With r2SCAN, we obtain for Co$_5$U (R$\bar{3}$m) a free-carrier plasma energy without interband screening of 2.40 eV, a lowest unscreened intraband plasma energy over electric-field directions of 1.90 eV, a lowest plasmon frequency of 11.65 eV, a plasmonic figure of merit −ε′/ε″ at 633 nm of 0.05, a solar absorptance of an opaque sample of 37 % and a visible light transmittance of a 10 nm film of 16 %.

With r2SCAN, we obtain for AlNi$_9$Mn$_2$ (P4/mmm) an EFG tensor eigenvalue V$_{zz}$ for Mn of 0.06 ×10²¹ V/m², an EFG asymmetry parameter η at the Mn site of 0.00, a size of the Mn NMR quadrupolar coupling C$_Q$ of 0.474 MHz, a highest-frequency Mn NQR line of 0.142 MHz, an EFG tensor eigenvalue V$_{zz}$ for Al of -0.08 ×10²¹ V/m² and an EFG asymmetry parameter η at the Al site of 0.00.

Calculations on CuRb$_5$O$_2$Te (P4/mmm) with r²SCAN+rVV10 shifted to the HSE06 gap yield a computed energy difference ΔE (absorption onset minus band gap) of 0.53 eV, a photon energy at which the direct absorption coefficient reaches 10 μm⁻¹ of 3.88 eV, an absorption coefficient at 589 nm from direct transitions of 0.00 per μm and an ideal PCE at 0.5 μm absorber thickness (direct transitions only) of 4.4 %.

With HSE06, we obtain for alpha-thulium pyrosilicate (remark: 4f levels left out) a computed min. direct gap of 6.65 eV.

With r²SCAN+rVV10, we obtain for tetracarbonyldichloroosmium(II) (C2/c) a stiffness coefficient c$_{46}$ of 1.8 GPa.

Calculations on FeLuSr$_2$O$_6$ (Fm$\bar{3}$m) with HSE06 yield a computed band gap of 2.53 eV.

With r²SCAN+rVV10, we obtain for TbDyS2Cl2 (Pmm2) a formation energy from the elements of -2.55 eV per atom.

With r2SCAN, we obtain for the 119Sn Mössbauer spectrum of Sr2MgPd3Sn4 (P-4m2) a ⟨δ⟩ relative to CaSnO$_3$ or SnO$_2$ of 1.88 mm/s.

Calculations on BaTiIrO6 (P312) with r2SCAN yield a conduction-band effective mass of 4.20 m0.

With HSE06, we obtain for HfUSr$_2$P$_4$ (P2/m) a computed band gap of 0.00 eV.

Calculations on In$_2$Zr$_3$Sc$_3$ (Pmmm) with r2SCAN yield a magnetic moment of 0.00 μB per atom.

Calculations on AlVNi$_2$ (P4/mmm) with r2SCAN yield a stiffness coefficient c$_{11}$ of 325 GPa, a stiffness coefficient c$_{12}$ of 79.4 GPa, a stiffness coefficient c$_{13}$ of 150 GPa, a stiffness coefficient c$_{33}$ of 264 GPa, a stiffness coefficient c$_{44}$ of 139 GPa and a stiffness coefficient c$_{66}$ of 87.7 GPa.

With r2SCAN, we obtain for hexaindium heptasulfide (P2$_1$/m) an electron m* (∥ b) of 0.31 m0, an electron effective mass at 2° from [10$\bar{1}$] of 0.43 m0 and an electron effective mass m* along a direction tilted 27° from the reciprocal axis a* of 0.74 m0.

With r²SCAN+rVV10, we obtain for PaCe$_2$Rb$_3$S$_6$ (C2/m) a mean net atomic charge of Rb from Bader analysis of 0.79 e, a mean net atomic charge of Ce from Bader analysis of 1.81 e, a mean net atomic charge of Pa from Bader analysis of 2.15 e and a mean net atomic charge of S from Bader analysis of -1.35 e.

With r2SCAN, we obtain for Al$_8$Ni$_4$Hf (I4/mmm) an average interband dielectric loss factor ε″ over the 800–2500 nm band of 40.

Calculations on AlGaLa$_2$ (Amm2) with r2SCAN yield a colour parameter L* of 80, an a* value of -3, a CIELAB yellow-blue coordinate b* of -2 and a CIE 1976 a,b chroma of 3.

Calculations on Sc5TiN6 (C2/m) with r2SCAN yield an electronic density of states at the Fermi level N(E$_F$) of 0.14 per eV per atom.

Calculations on boron monophosphide (R$\bar{3}$m) with r²SCAN + SOC yield a magnitude of the valence-band spin splitting of 0.00 meV, a VB spin-splitting coefficient α of 0.00 eV Å, a conduction-band spin splitting of 0.00 meV and a spin-splitting strength α in the conduction band of 0.00 eV Å.

With r2SCAN, we obtain for EuNbO4 (C2/c) a bulk elastic modulus of 136 GPa.

With r2SCAN, we obtain for MgRaGe (P4/nmm) an average Bader volume per Ra atom of 36.0 Å³, an average Bader volume per Mg atom of 8.0 Å³ and an average Bader volume per Ge atom of 47.5 Å³.

Calculations on FeMnCaC$_2$ (I$\bar{4}$m2) with r2SCAN yield a shear modulus of 56.1 GPa, a Young's modulus (Y) of 145 GPa, a Poisson's ratio (μ) of 0.30, a theoretical density of 4.83 g cm⁻³, a bulk modulus under hydrostatic loading of 119 GPa and a universal elastic anisotropy (A$_U$) of 2.8.

With r2SCAN, we obtain for MgRhAuIn (P4mm) a σ$_{abs}$/V for a small spherical nanoparticle in water at λ = 400–700 nm of 25 μm²/μm³ and a σ$_{abs}$/V for a small spherical nanoparticle in water at λ = 700–1350 nm of 4.1 μm²/μm³.

With r²SCAN+rVV10, we obtain for ZnPb$_2$O$_2$Br$_2$ (C2/m) an EFG tensor eigenvalue V$_{zz}$ for Pb of -23.2 ×10²¹ V/m², an EFG asymmetry parameter η at the Pb site of 0.79, an EFG tensor eigenvalue V$_{zz}$ for Zn of -16.0 ×10²¹ V/m², an EFG asymmetry parameter η at the Zn site of 0.07, a size of the Zn NMR quadrupolar coupling C$_Q$ of 47.3 MHz and a highest-frequency Zn NQR line of 14.2 MHz.

Calculations on Au$_3$Rb$_3$Sb$_2$ (R$\bar{3}$m) with r²SCAN+rVV10 yield a per-atom electron population of the occupied Rb(4p) states of 6.0, an occupied Rb 4p band centre relative to the VBM of -11.80 eV, a per-atom electron population of the occupied Au(5d) states of 9.8, an occupied Au 5d band centre relative to the VBM of -3.51 eV, a per-atom electron population of the occupied Sb(5s) states of 1.7 and an occupied Sb 5s band centre relative to the VBM of -8.56 eV.